Crystal	Space group	Case	Functional	Result
rock-salt ZrC	Fm-3m	at 3 GPa	r2SCAN	near-Fermi-level density of states (DOS, window half-width ≈ 0.2 eV) 0.133 states/eV per atom
B₂Co₂La	I4/mmm	under uniaxial strain of +3% in the [001] direction	PBEsol	near-Fermi-level density of states (DOS, window half-width ≈ 0.2 eV) 0.450 states/eV per atom; intraband plasma frequency ωp (isotropic average) 3.868 eV; unscreened plasma energy in the basal plane 3.619 eV; bare c-axis plasma frequency ωp,c 4.321 eV; product of resistivity and electron mean free path, averaged over directions 13.66 10⁻¹⁶ Ω m²; resistivity–mean free path product in the basal plane 15.25 10⁻¹⁶ Ω m²